First-principles data

1. CH3C(CH2)CH2 on Al/Sc-terminated Al3Sc(111): rev-vdW-DF2 d_min(C–Al), adsorbate C to surface Al 2.26 angstrom, d_min(C–Sc), adsorbate C to surface Sc 2.53 angstrom, maximum C-C bond length within the adsorbate 1.51 angstrom
2. CH2CH2CH2CH2CH ring adsorbed on Al/Ni-terminated NiAl(110): rev-vdW-DF2 d_min(C–Al), adsorbate C to surface Al 2.07 angstrom, maximum C-C bond length within the adsorbate 1.55 angstrom